Computed values

r²SCAN run on Co3Mn5 (P4/mmm, No. 123) finished: K_0 = 136 GPa
GGA-PBEsol run on TiV5 (P-1), (110) surface finished: E_surf = 2.61 J m-2
r²SCAN run on Zr5AgSn3 (P63/mcm) finished: magnetization M = 0.00 Bohr magnetons per atom
derived from diffusion Monte Carlo on cohesion (with LDA's fixed nodes) and from the RPA on formation and cohesion (on r2SCAN's orbitals) run on SrOHCl (P6_3mc, No. 186) finished: RPA underestimate of E_coh = 0.19 eV atom⁻¹
DD-r2SCANH with spin-orbit coupling run on GaCdCuS3 (Cm, No. 8) finished: theoretical energy band gap = 1.57 eV
HSE run on Ga2MgTe4 (I-4, No. 82) finished: theoretical energy band gap = 2.18 eV
DD-r2SCANH with spin-orbit coupling run on Ga2Sc4O9 (P2_1/c, No. 14) finished: theoretical energy band gap = 6.55 eV
HSE run on SnAs2S6 (R3) finished: theoretical minimum direct band gap = 2.15 eV
the RPA on the spins' coupling (on r2SCAN+U's orbitals) run on NiAg2Cl4 (Cmmm, No. 65) (remark: too small to rank the orders) finished: E_AFM − E_FM (RPA) = 0.0 meV per magnetic atom
r²SCAN run on Ni2Mn (100) surface (I4_1/amd, No. 141) finished: E_surf = 2.28 J m-2
r2SCAN+U run on NaV4O8 (Cm) finished: maximum magnetic moment on an individual atom = 1.38 Bohr magnetons, magnetization = 0.40 T, energetic preference for ferromagnetism over the lowest-lying alternative ordering = 4 meV per magnetic atom
r²SCAN run on LaCrGe3 (P63/mmc) finished: K_0 = 78 GPa
r²SCAN run on NiTi5Sb3 (P6_3/mcm, No. 193) finished: cell volume per atom = 17.3 Å3/atom
r²SCAN run on Hf5Te4 (I4/m) finished: volumetric mass density = 10.69 g/cm3, energy above the convex hull of competing phases = 27 meV/atom, E_coh per atom = 5.26 eV atom⁻¹, total density of states (TDOS) at E_F = 0.58 per eV per atom
r²SCAN run on Sc3Sb2S (10-12) surface (P-3m1, No. 164) finished: WF = 3.68 eV
r²SCAN run on Ti4InN3 (P6_3/mmc, No. 194) finished: shear modulus G = 143 GPa, Young's modulus = 348 GPa